formula  space group  system  theory  remark  result  observed
dicobalt boride(101) surface  No. 140  slab thickness = 4.8 Å  PBE  -  N(E) within ~0.2 eV of E_F 1.276 states/eV per atom; spin polarisation near the Fermi level -62.70 %; largest atomic spin magnetic moment 1.254 μB  -
Hf2Ni2Al(100) surface  No. 127  slab thickness = 3.5 Å  PBE  -  surface energy γ 2.08 J/m^2  -
InGaAl3As5  No. 44  -  PBEsol  -  lowest q = 0 optical phonon frequency ν_opt (minus sign if imaginary) 50.81 cm^-1  -
t-zirconia  -  neutral zirconium interstitial, supercell size: 24 atoms, chemical potential limit: Zr-rich  rev-vdW-DF2  doubtful: it includes the strain energy of another functional's geometry  E_f 2.90 eV  -
nickel(111) surface  No. 225  slab thickness = 6.0 Å  r2SCAN  -  E_vac − E_F 4.84 eV  work function 5.35 eV (fcc, single crystal, (111) face, photoemission)
Fe7NiB4  Amm2  -  PBE  -  N(E) within ~0.4 eV of E_F 0.750 states/eV per atom; spin polarisation near the Fermi level -18.78 %; largest atomic spin magnetic moment 2.058 μB; mixing energy relative to Ni2B and Fe2B in the I4/mcm structure 14.58 meV/atom  -
t-hafnium oxide(100) surface  -  slab thickness = 8.9 Å  HSE06@PBE  -  electron affinity 1.36 eV  HfO2 (phase not stated): electron affinity 2.5 eV
C15 HfNi2  -  platinum-for-nickel substitution, sublattice concentration 1/16  PBE  -  ΔE_sub -0.82 eV  -
beta-NaFeO2-type magnesium silicon nitride(100) surface  -  slab thickness = 10.6 Å  HSE06@PBE  -  ionization energy 5.69 eV  -
marcasite-type OsAs2  -  manganese-for-osmium substitution, (010)-oriented, in-plane biaxial strain of +0.5%, 1 of 8 sites doped  PBEsol  -  total spin magnetic moment of the cell 1 μB; largest atomic spin magnetic moment 1.189 μB  -
SiGe  Imm2  Bi substituting for Ge, 1 in 16  RPBE  doubtful: it includes the strain energy of another functional's geometry  ΔE_sub 1.27 eV  -
Ti2SiGe  No. 65  -  PBEsol  -  formation energy -0.58 eV per atom  -